compound	case	method	remark	result
a-SiO2 (4.1 OH/nm²)	reaction OH* + benzotriazole → C6H4N3* + H2O, 1.45 nm² cell, gas at 10 Pa	transition-state theory on r2SCAN+rVV10	not checked against measurements; one patch of a glass that a learned potential made; the slab has a lower form	Arrhenius desorption energy E_des of the gaseous product, T = 250 °C 0.48 eV; log10(ν_des / s⁻¹) of the gaseous product at 250 °C 15.3; log10 of the desorption rate constant of the gaseous product in s⁻¹ at 250 °C 10.6
amorphous Al2O3 with 7.2 OH per nm²	reaction [C2H5O]* + MoOCl4 → Cl* + [C2H5O]MoOCl3 at a full inhibitor layer of ethanol (bound by EtOH + OH* → C2H5O* + H2O; 5.4 per nm²), less one molecule per cell,, 1.11 nm² cell, gas at 10 Pa	transition-state theory on optB88-vdW//r2SCAN+rVV10	not checked against measurements; in the adsorbed product the ligand only bridges to the surface; one patch of a glass that a learned potential made; the slab has a lower form; with estimated vibrations	Arrhenius desorption energy E_des of the gaseous product, T = 400 °C 1.25 eV; log10 of the desorption rate constant of the gaseous product in s⁻¹ at 400 °C 9.5
a-Si3N4 with an areal density of 4.3 per nm² for NH2 and 4.3 per nm² for NH	reaction [C5H7O2]* + Ru(tmm)(CO)3 → [C5H7O2]Ru(tmm)(CO)2* + CO (Ru(tmm)(CO)3 = tricarbonyl(trimethylenemethane)ruthenium) at a full inhibitor layer of acetylacetone (enol) (bound by Hacac + NH2* → C5H7O2* + NH3; 3.4 per nm²), 1.16 nm² cell, gas at 10 Pa	transition-state theory on rev-vdW-DF2//r2SCAN+rVV10	not checked against measurements; its edge-sharing tetrahedra may be unusually reactive; one patch of a glass that a learned potential made; the slab has a lower form; with estimated vibrations	Arrhenius desorption energy E_des of the gaseous product, T = 250 °C 0.09 eV; log10 of the desorption rate constant of the gaseous product in s⁻¹ at 250 °C 12.7
amorphous HfO2 with 6.7 OH per nm²	reaction [C4H10O3P]* + Ru(tmm)(CO)3 → [C4H10O3P]Ru(tmm)(CO)2* + CO (Ru(tmm)(CO)3 = tricarbonyl(trimethylenemethane)ruthenium) at a full inhibitor layer of butylphosphonic acid (bound by BuPO3H2 + OH* → PC4H10O3* + H2O; 3.3 per nm²), less one molecule per cell,, 1.19 nm² cell, gas at 10 Pa	transition-state theory on ωB97M-V//r2SCAN+rVV10	not checked against measurements; one patch of a glass that a learned potential made; the separated products may be too high; with estimated vibrations	Arrhenius desorption energy E_des of the gaseous product, T = 250 °C 0.10 eV; log10 of the desorption rate constant of the gaseous product in s⁻¹ at 250 °C 12.9
a-Ta2O5 (4.7 OH/nm²)	reaction O-H* + MoOF4 → O-MoOF3* + HF, 1.27 nm² cell, gas at 10 Pa	transition-state theory on rev-vdW-DF2//r2SCAN+rVV10	not checked against measurements; one patch of a glass that a learned potential made; the slab has a lower form; with estimated vibrations	Arrhenius desorption energy E_des of the gaseous product, T = 250 °C 0.61 eV; log10 of the desorption rate constant of the gaseous product in s⁻¹ at 250 °C 11.5